First-principles data

reaction Ru(C6H6)* + O* → Ru* + cyclo[CH(O)CHCHCHCHCH]* on Ru(10-11) by rev-vdW-DF2 (remark: the saddle is only one stage's, and another may be higher; DFT didn't follow the whole path) => Ru-C separation at the saddle point for the dissociating bond 2.15 angstrom, C-O bond length in the transition state (forming bond) 1.98 angstrom, absolute value of the transition-state imaginary frequency, frozen slab 372 cm-1, net QTAIM charge on the adsorbate in the transition state -0.60 e, ΔZPE‡ (forward) 0.04 eV